rhombohedral Rb2AuCl (R-3m, #166), (10-10) surface plane, film 5.4 angstroms in thickness by r2SCAN+D3(BJ) → E_surf 0.3 J m⁻²